Calculated properties

| Crystal | Space group | Theory | Arithmetic mean of the Voigt and Reuss shear moduli [GPa] | E_Hill [GPa] | Elastic constant C11 [GPa] | Elastic constant C12 [GPa] | Elastic constant C13 [GPa] | Elastic constant C33 [GPa] |
|---|---|---|---|---|---|---|---|---|
| RhKTe₂ | R3̄m, no. 166 | PET-OMat-S (machine-learned potential) | 19.05 | 49.37 | 90.69 | 33.65 | 22.15 | 47.68 |
| ordered Cs₀.₅Rb₀.₅CaAs | P4mm, no. 99 | MACE-MPA-0 (machine-learned potential) | 10.59 | 27.40 | 47.60 | 9.57 | 16.63 | 24.41 |